Computed values

Crystal & Symmetry & System & Theory & Remark & Result \\
\hline
CrMoW & #129 & - & mBEEF & - & density of states within about 0.2 eV of the Fermi energy 0.553 states/eV per atom \\
GaNi2Sc4Zn & #166 & (10-10) facet, 6.6 Å film & r²SCAN & - & density of states within about 0.2 eV of the Fermi energy 0.673 states/eV per atom \\
GaRu4Y5 & #123 & - & r²SCAN & doubtful & density of states within about 0.2 eV of the Fermi energy 0.623 states/eV per atom \\
AgAl4Ge2La & #166 & (10-10) facet, 3.7 Å film & HISS & - & density of states within about 0.2 eV of the Fermi energy 0.462 states/eV per atom \\
Cu8In & #139 & (100) facet, 15.5 Å film & r²SCAN & doubtful & density of states within about 0.2 eV of the Fermi energy 0.342 states/eV per atom \\
MgPt5Ag2 & I4/mmm & (100) surface, 5.9 Å film & HSE & - & density of states within about 0.2 eV of the Fermi energy 0.489 states/eV per atom \\
Bi3Pd4 & #139 & (101) facet, 7.0 Å film & HSE & - & density of states within about 0.2 eV of the Fermi energy 0.379 states/eV per atom \\
LaRh2SbAs & P4/nmm & - & vdW-DF-C09 & - & density of states within about 0.2 eV of the Fermi energy 0.687 states/eV per atom \\
In2MgSc3 & - & thin film exposing the (110) face, about 8 Å thick, with Al for the outermost In & DFT-LDA & - & density of states within about 0.2 eV of the Fermi energy 1.327 states/eV per atom \\
Co4NiRu & #38 & (010) facet, 3.8 Å film & r²SCAN & - & density of states within about 0.2 eV of the Fermi energy 0.849 states/eV per atom; near-E_F spin polarization -60.86 %; largest atomic spin magnetic moment 2.215 μ_B \\
AlNi5Pt6 & #12 & (100) facet, 6.5 Å film & HSE & - & density of states within about 0.2 eV of the Fermi energy 0.311 states/eV per atom; near-E_F spin polarization 4.52 %; largest atomic spin magnetic moment 1.346 μ_B \\
Co6Nb2Ta5 & #166 & (10-11) facet, 8.4 Å film & HSE03 & - & density of states within about 0.2 eV of the Fermi energy 0.905 states/eV per atom \\
C5Nb4V & #12 & - & GGA-PBEsol & - & density of states within about 0.2 eV of the Fermi energy 0.392 states/eV per atom; Hill shear modulus 210.6 GPa; Young's modulus E in the Hill approximation 516.1 GPa; VRH Poisson's ratio 0.225; longitudinal acoustic velocity (polycrystalline average) 8.867 km s⁻¹; isotropic aggregate V_S 5.281 km s⁻¹ \\
Cu3Ni4Zn & #139 & - & HISS & doubtful & density of states within about 0.2 eV of the Fermi energy 0.233 states/eV per atom \\
Cu4RuY5 & - & thin film exposing the (110) face, about 7 Å thick, with Ag for the outermost Cu & optPBE-vdW & - & density of states within about 0.2 eV of the Fermi energy 0.894 states/eV per atom \\
Ag2Te3 & #71 & (001) facet, 5.0 Å film & r2SCAN+SOC & - & density of states within about 0.2 eV of the Fermi energy 0.709 states/eV per atom \\
Y5Te & - & (110) film, about 13 Å thick & HSE & - & density of states within about 0.2 eV of the Fermi energy 1.000 states/eV per atom \\
SrAu2AgZn2 & P-3m1 & - & HSE12s & - & density of states within about 0.2 eV of the Fermi energy 0.362 states/eV per atom \\
MoPtPd & - & (110) film, about 11 Å thick (on the ordered crystal's own axes), with Ni for the outermost Pd & HSEsol & - & density of states within about 0.2 eV of the Fermi energy 0.595 states/eV per atom \\
Al3Co2Hf3Rh & #189 & (10-10) facet, 11.9 Å film & HSE12s & - & density of states within about 0.2 eV of the Fermi energy 0.562 states/eV per atom \\
NbTe8V3 & #166 & free-standing 2D crystal, 1 layer & HSE06+D3(BJ) & - & density of states within about 0.2 eV of the Fermi energy 0.323 states/eV per atom; near-E_F spin polarization 23.02 %; largest atomic spin magnetic moment 1.872 μ_B \\
Pt4AgCu5 & - & (101) film, about 8 Å thick ({501} on the underlying tetragonal axes), with Ru for the outermost Cu & HSE & - & density of states within about 0.2 eV of the Fermi energy 0.394 states/eV per atom; near-E_F spin polarization -3.27 %; largest atomic spin magnetic moment 1.956 μ_B \\
BaNi3P2 & #12 & (100) facet, 13.2 Å film & r²SCAN & - & density of states within about 0.2 eV of the Fermi energy 0.687 states/eV per atom \\
NiSi2Zr2 & #12 & - & r²SCAN & - & density of states within about 0.2 eV of the Fermi energy 0.559 states/eV per atom \\